First-principles data

A C atom (bonded to 3 H and Ga; one of 3 alike) of intact adsorbed GaMe3 on Si(100)-(2×1), with one NH2 and one H on each dimer, and every NH2 on the same side of the row (coverage 0.85 per nm²) was studied in HSE06 ΔSCF on r2SCAN+rVV10 geometries (remark: its lab check passed, but had no case like this), where its core-level C 1s binding energy (from the vacuum level of the adsorbate-free surface, calibrated to one measured line) equals 287.41 eV.
A C interstitial defect (C(i)) in monoclinic zirconium dioxide (space group P21/c) (M_tot = 1 μ_B at q = -3, M_tot = 0 μ_B at q = -4, metastable state at q = -4) was studied in r²SCAN (remark: one charge is never the lowest (negative U); the same atoms are lower as another defect; the host also self-traps holes; such barriers missed their lab check, and real ones can be far lower), where its Marcus capture barrier (hole capture at charge -4) equals 1.16 eV.
Within r2SCAN ΔSCF, a Cl dopant on an O site paired with a Cl dopant on an O site (Cl(O)–Cl(O)) in cuprite (copper(I) oxide) (charge 0, atom: O with 4 Cu at 1.81 to 2.03 Å, 2.0 Å from the defect) (remark: such values missed their lab check) is found to have a core-level O 1s binding-energy shift (relative to the perfect crystal) of -0.61 eV, an initial-state part of the O 1s shift (relative to the perfect crystal) of -0.52 eV and a final-state (screening) part of the O 1s shift (relative to the perfect crystal) of -0.09 eV.
A B dopant on a Si site paired with a vanadium dopant on a Si site in 4H-silicon carbide (4H polytype, charge -1, spin 1/2, on the hexagonal site of Si and the quasi-cubic site of Si, about C1 symmetry, nucleus: Si with 4 C at 1.85 to 1.89 Å, 3.11 Å from the atom with the most spin) was studied in HSE06, where its net spin on the atom (in its Voronoi cell) equals 0.010 electrons, its net s spin on the atom (in its PAW sphere) equals 0.004 electrons and its net p spin on the atom (in its PAW sphere) equals 0.005 electrons.
Within r2SCAN+rVV10, a free-standing (100) slab of tetragonal (P42/nmc) Hf0.5Zr0.5O2 with 8 cation layers (top and bottom each with 3 replacement(s) of one O by 2 F per 37 Å² cell, alternating atomic layers of Hf and Zr, (hkl) in the 3.6 × 3.6 × 5.2 Å setting) (remark: not checked against measurements; it may have no barrier to the lower form; only metastable) is found to have a surface stress along the cell's 5.18 Å edge (positive if tensile) of 2.26 N/m, a surface stress perpendicular to the cell's 5.18 Å edge (positive if tensile) of -0.22 N/m and a magnitude of the shear surface stress along the cell's 5.18 Å edge of 0.22 N/m.
SiH3CH3* → CH3* + SiH3* on the (111) face of NiSi, Ni/Si-terminated, with 2.6 PF3 nm⁻² preadsorbed (simulation cell of 1.16 nm² in the surface plane) was studied in rev-vdW-DF2, where its C-Si distance in the transition state (breaking bond) equals 2.27 Å, its magnitude of the transition state's imaginary frequency (rigid slab) equals 342 cm-1, its net Bader charge on the adsorbate in the transition state equals -0.23 e and its zero-point correction to the forward barrier equals -0.05 eV.
Within transition-state theory with Eckart tunneling on PW6B95-D3(BJ)//ωB97X-D3(BJ), the gas-phase abstraction Ir(acac)(cod) + CH3 → Ir(cyclo[CH2CH2CHCHCH2CHCHCH])(acac) + CH4 (acac: acetylacetonate, cod: 1,5-cyclooctadiene) (remark: not checked against measurements) is found to have a log10 of the rate constant in cm³ molecule⁻¹ s⁻¹ (100 °C, high-pressure limit) of -16.0, a log10 of the rate constant in cm³ molecule⁻¹ s⁻¹ (200 °C, high-pressure limit) of -15.5, a log10 of the rate constant in cm³ molecule⁻¹ s⁻¹ (300 °C, high-pressure limit) of -15.0 and a log10 of the rate constant in cm³ molecule⁻¹ s⁻¹ (400 °C, high-pressure limit) of -14.7.
the elementary step Al(CH3)2Cl2* → Al(CH3)Cl2* + CH3* over Al/Cu-terminated η2-CuAl(001) with lattice axes ordered b < c < a was studied in RPBE//rev-vdW-DF2, where its activation barrier from the adsorbed reactant equals 0.65 eV.
A Li dopant on a Mg site paired with a H interstitial defect (Li(Mg)–H(i)) in rock-salt magnesia (charge 0, atom: Li with 1 H at 1.74 Å and 5 O at 1.85 to 2.31 Å, part of the defect) was studied in HSE06 ΔSCF on r2SCAN geometries (remark: such values missed their lab check, which had only other elements), where its core-level Li 1s binding-energy shift (relative to Li on Mg's site at charge -1) equals 0.54 eV.
Within HSE06, a Ni dopant on a Hf site (Ni(Hf)) in zircon-type hafnium orthosilicate (charge -2, spin 1, about C2v symmetry, nucleus: O with 1 Si at 1.61 Å, 1 Hf at 2.06 Å and 1 Ni at 2.13 Å, 2.13 Å from the atom with the most spin, mean of 2 alike) is found to have a principal ¹⁷O hyperfine value (smallest in size) of -11.9 MHz, a principal ¹⁷O hyperfine value (middle in size) of -11.9 MHz, a principal ¹⁷O hyperfine value (largest in size) of -25.0 MHz and a core-polarization part of the isotropic ¹⁷O hyperfine coupling of 2.66 MHz.
Te on As's site next to a vacancy of Ga in zinc-blende GaAs (space group F-43m) (charge 0, spin 1, about C3v symmetry, nucleus: As with 4 Ga at 2.45 to 2.47 Å, 4.11 Å from the atom with the most spin, mean of 3 alike) was studied in PBEsol on HSE06 geometries (remark: the ground state is unsure; probably depends on the cell's size), where its quadrupole coupling eQVzz/h of ⁷⁵As equals 7.00 MHz and its net spin on the atom (in its Voronoi cell) equals 0.030 electrons.
the reaction HfCpCl2* → HfCl2* + (Cp)* on Hf/N-terminated HfN(100) was studied in r2SCAN+rVV10//rev-vdW-DF2 (remark: this method puts whole depositions too far uphill), where its reaction energy (each species adsorbed separately) equals 0.29 eV.
the 6-cation-layer free-standing (0001) slab of hexagonal wurtzite GaN (P63mc) ((2×2) surface cell, NH2⁻ on the positive face and H⁺ on the negative face, 1 of each added per 35 Å²) was studied in r2SCAN+rVV10 (remark: not checked against measurements; unsure, as the film's gap is nearly or fully closed in r2SCAN+rVV10; without spin, though a triplet is lower in r2SCAN+rVV10; includes the effect of the field from its faces' net charge; it may have no barrier to the lower form; only metastable), where its excess energy per surface area (mean of both faces, relative to the crystal and free NH3 at 0 K) equals 2.359 J/m², its energy relative to the bulk wurtzite (P63mc) phase and free NH3 at 0 K equals 431.1 meV per cation, its energy change from the bare film (per pair of charges put on the faces, taking up NH3, negative if favorable) equals -5.031 eV and its energy above the lowest structure found for this film equals 52 meV per cation.
Hf0.5Zr0.5O2:(Ga,P) in the polar Pca2₁ phase, on 3.12% and 3.12% of cation sites respectively (fully relaxed, single Hf15Zr15GaPO64 SQS) was studied in LDA (remark: not checked against measurements), where its Hill bulk modulus equals 211 GPa and its Hill shear modulus equals 99 GPa.
F adsorbed on Si/Ti-terminated TiSi(210) (axes b < c < a, the most weakly bound atom of an adsorbed layer of 5.1 F atoms/nm² (5 per cell), with the others left on the surface, most stable site) was studied in rev-vdW-DF2, where its vibrational frequency of F in the fixed host (lowest of three modes) equals 109 cm⁻¹, its vibrational frequency of F in the fixed host (middle of three modes) equals 150 cm⁻¹ and its vibrational frequency of F in the fixed host (highest of three modes) equals 553 cm⁻¹.
BH2 adsorbed on the (111) surface of Ir precovered with 2.5 Me-amd per nm² (1.61 nm² cell, Me-amd: N,N'-dimethylacetamidinate) was studied in rev-vdW-DF2, where its net Bader charge on the adsorbate equals 0.05 e, its work function change on adsorption equals -0.02 eV and its highest harmonic wavenumber of the adsorbate equals 1810 cm-1.
A Nb dopant on a Hf site paired with an Y dopant on a Hf site (Nb(Hf)–Y(Hf)) in m-hafnia (charge +1, spin 1/2, about C1 symmetry, nucleus: Hf with 7 O at 2.03 to 2.29 Å, 2.14 Å from the atom with the most spin) was studied in DD-PBE0 on HSE06 geometries (remark: the isotropic part lacks core polarization), where its isotropic ¹⁷⁷Hf hyperfine coupling a equals -17.4 MHz and its axial ¹⁷⁷Hf hyperfine coupling b (A∥ = a + 2b) equals -0.77 MHz.
Within r2SCAN ΔSCF on r2SCAN+rVV10 geometries, an N atom (bonded to H, C and N) of intact adsorbed 1,2,4-triazole on Co(0001) (clean surface) (adsorbed at a surface density of 1.19 × 10¹⁴ per cm²) (remark: not checked against measurements) is found to have a core-level N 1s binding-energy shift (relative to N bonded to H, C and N in gaseous triazole, after adding the adsorbate-free surface's work function) of -1.50 eV, an initial-state part of the N 1s shift (relative to N bonded to H, C and N in gaseous triazole, after adding the adsorbate-free surface's work function) of 1.34 eV and a final-state (screening) part of the N 1s shift (relative to N bonded to H, C and N in gaseous triazole, after adding the adsorbate-free surface's work function) of -2.84 eV.
An O atom (bonded to 3 In and 1 Ga; 2.58 Å from the defect) at interstitial H (charge -1; as a hydroxyl; nearest metals In at 2.5 Å, In at 2.6 Å, In at 2.7 Å, Ga at 2.8 Å and Ga at 3.1 Å) in amorphous In-Ga oxide (In:Ga = 2:1) was studied in HSE06 on r2SCAN geometries (remark: such values missed their lab check; a learned potential made the glass; metals trap two of the electrons, and in HSE06 such forms are almost never as stable as charge +1; includes a lasting rearrangement of the glass), where its quadrupole coupling C_Q of ¹⁷O equals -1.75 MHz.
the gas-phase reaction WCl5(NH3) → WCl5 + NH3 was studied in a collision-limit estimate on CCSD(T)//PBE0-D3(BJ) (remark: not checked against measurements; spin-orbit coupling is treated only roughly), where its log10 of an upper bound on the high-pressure rate constant in s⁻¹ (200 °C) equals 5.0, its log10 of an upper bound on the high-pressure rate constant in s⁻¹ (300 °C) equals 7.2 and its log10 of an upper bound on the high-pressure rate constant in s⁻¹ (400 °C) equals 8.7.
Within harmonic transition-state theory on optB88-vdW//rev-vdW-DF2, RuCl2(CO)3* dissociating into RuCl(CO)3* and Cl* on Ru/Si-terminated RuSi (CsCl type) (110) precovered with 6.2 CH3 per square nanometre (simulation cell of 0.97 nm² in the surface plane) (remark: the same calculation in rev-vdW-DF2 missed its lab check on clean surfaces' barriers; the surface itself rearranges; the layer rearranges into a higher form than its reference, and a lower one may exist; an adsorbed state may be short-lived; the barrier may be too high, as the path starts above the reactants' lowest state; the saddle has no imaginary mode on a rigid slab; may be too fast, as any rise to the separated fragments isn't counted) is found to have a log10 of the forward rate constant in s⁻¹ (200 °C) of 2.1, a log10 of the forward rate constant in s⁻¹ (300 °C) of 3.9 and a log10 of the forward rate constant in s⁻¹ (400 °C) of 5.2.
oxygen vacancy in amorphous In–Sc–O (In:Sc = 5:1) was studied in r²SCAN (remark: a learned potential made the glass; probably too shallow; leaves out levels buried in the valence band), where its standard deviation over sites of the filled Kohn-Sham defect level (charge 0) equals 0.18 eV.
the reaction Ni(acac)2(g) + 21/5 chd(g) → Ni(s) + 21/5 C6H6(g) + 3 C2H4(g) + 4 CO(g) + 26/5 H2(g) (acac: acetylacetonate, chd: 1,3-cyclohexadiene) was studied in r2SCAN+rVV10//rev-vdW-DF2 (remark: this method missed its lab check, putting depositions too far uphill), where its electronic reaction energy equals 7.18 eV, its reaction free energy with each gas at 1 bar (200 °C) equals -1.84 eV, its reaction free energy with each gas at 1 bar (300 °C) equals -3.39 eV and its reaction free energy with each gas at 1 bar (400 °C) equals -4.95 eV.
A Ga atom (neighbours O at 1.86, 1.88, 1.95 and 2.17 Å; H at 1.67 Å; nearest metal Ga at 2.94 Å; 1.67 Å from the defect) at an O vacancy holding one H (charge -1; as H on metal; the missing O was bonded to 3 Ga; nearest metals Ga at 1.9 Å, Ga at 2.0 Å, Ga at 2.2 Å, Ga at 3.0 Å and Ga at 3.2 Å) in amorphous Ga2O3 was studied in r²SCAN (remark: such values missed their lab check; a learned potential made the glass; metals trap two of the electrons), where its quadrupole coupling C_Q of ⁷¹Ga equals -14.7 MHz and its field-gradient asymmetry η equals 0.72.
the formation of Pt(CH2)(CH3)(CO)2 and OH from Pt(CH3)2(CO)2 and a free O atom via gas-phase abstraction was studied in PBE0-D3(BJ)//ωB97X-D3(BJ) (remark: the same calculation in ωB97M-V missed its lab check on transition metals' reaction enthalpies), where its reaction enthalpy at 298 K equals -28.4 kJ/mol.
An O atom (bonded to 3 In; 3.01 Å from the defect) at an O vacancy (charge +2; the missing O was bonded to 3 In; nearest metals In at 2.2 Å, In at 2.4 Å, In at 2.6 Å, In at 3.0 Å and In at 3.4 Å) in amorphous-phase In2O3 was studied in r²SCAN (remark: such values missed their lab check; a learned potential made the glass), where its quadrupole coupling C_Q of ¹⁷O equals 5.18 MHz and its field-gradient asymmetry η equals 0.52.
Within r2SCAN on HSE06 geometries, a C dopant on an O site paired with an Y dopant on an Al site (C(O)–Y(Al)) in corundum (aluminum oxide) (charge +3, spin 1/2, about C1 symmetry, nucleus: Y with 9 O at 2.01 to 3.01 Å and 1 C at 2.31 Å, part of the defect, 2.31 Å from the atom with the most spin) is found to have a net spin on the atom (in its Voronoi cell) of 0.037 electrons.
a 4-atom Nb cluster on bare WC(0001), ending in W (lowest form found, unreacted with the surface) was studied in PBEsol (remark: the same calculation in r2SCAN+rVV10 missed its lab check), where its binding energy per atom against isolated adatoms (positive if bound) equals 0.56 eV, its energy to detach one atom as an isolated adatom equals 0.85 eV, its energy per atom relative to the bulk metal equals 0.66 eV and its energy to split into adsorbed clusters of 2 and 2 atoms equals 0.92 eV.
Within r²SCAN, a substrate-free layer, 1.24 nm thick, parallel to the (010) plane of orthorhombic titanium disilicide (TiSi2) (space group Fddd) (cell setting a shortest and c longest, 18 layers thick, Si termination top and bottom with the cut 0.72 Å above the next Ti layer, ordered adsorbed Cl at 4.9 nm⁻² on the top side only, 300 K, current flowing along [100], decomposed by projecting onto atomic spheres) is found to have a share of the ballistic conductance (layer 6 from the top, Si) of 1.4 %, a share of the ballistic conductance (layer 7 from the top, Si) of 1.2 %, a share of the ballistic conductance (layer 8 from the top, Ti) of 11.5 %, a share of the ballistic conductance (layer 9 from the top, Si) of 1.4 %, a share of the ballistic conductance (layer 10 from the top, Si) of 1.4 % and a share of the ballistic conductance (layer 11 from the top, Ti) of 13.5 %.
An O atom (bonded to 2 In and 2 Zn; 2.42 Å from the defect) at an O vacancy (charge +2; the missing O was bonded to 2 In and 2 Zn; nearest metals Zn at 2.1 Å, Zn at 2.3 Å, In at 2.4 Å, In at 2.4 Å and Zn at 2.8 Å) in amorphous In-Zn oxide (In:Zn = 1:2) was studied in r²SCAN (remark: such values missed their lab check; a learned potential made the glass; includes a lasting rearrangement of the glass), where its quadrupole coupling C_Q of ¹⁷O equals -3.42 MHz and its field-gradient asymmetry η equals 0.18.
the SiF3-Si(GeH3)3 SiGe cluster model with its Si-Si bond oxidized by HO2⁻ in aqueous solution (3 additional explicit water molecules, 1 M etchant, stepwise oxidation) was studied in ωB97M-V/SMD//B3LYP-D4 (remark: this method missed its lab check), where its Gibbs energy of the reactant complex relative to the separated reactants (25 °C) equals 16.7 kJ/mol, its Gibbs energy of the intermediate relative to the separated reactants (adduct, 25 °C) equals -55.2 kJ/mol, its Gibbs energy of the second transition state relative to the separated reactants (Si-O forms, Si-Si breaks, O-O breaks and H transfer, 25 °C) equals -16.9 kJ/mol and its Gibbs energy of the product complex relative to the separated reactants (25 °C) equals -578.3 kJ/mol.
Substitutional Mg on the Al site at the P-core 30° Shockley partial in cubic aluminium phosphide (AlP) (space group F-43m) (Burgers vector 1/6⟨112⟩, line along ⟨110⟩, glide plane (111), core structure: glide set, with its core atoms paired along the line, one defect per 15.5 Å of line) was studied in HSE06 on r2SCAN geometries (remark: not checked against measurements), where its most stable charge state (at the core, Fermi level at mid-gap) equals -1 e, its most stable charge state (in the bulk, Fermi level at mid-gap) equals -1 e and its transition level above the bulk valence band (0/-1, in the bulk) equals 0.15 eV.